Calculated properties

The vacancy-vacancy pair (V_Ge–V_O) in rutile germanium dioxide (charge -1, spin 1/2, about Cs symmetry, nucleus: Ge with 6 O at 1.75 to 1.99 Å, 4.3 Å from the atom with the most spin) was studied in hybrid DFT (HSE06) (remark: the isotropic part lacks core polarization), where its ⁷³Ge hyperfine principal value A_1 (ordered by increasing magnitude) equals 1.31 MHz, its ⁷³Ge A-tensor principal component (second largest in magnitude) equals 1.31 MHz and its principal ⁷³Ge HFCC of greatest magnitude equals 1.34 MHz.